Computed values

triclinic C3H6N8 (P-1) by r²SCAN+D3(BJ) -> distance from carbon to the furthest atom in its first coordination sphere 1.387 angstrom
monoclinic C30H18 (P21/c), under 6 GPa pressure by HSE06+D3 -> distance from carbon to the furthest atom in its first coordination sphere 1.446 angstrom, volumetric change -19.75 %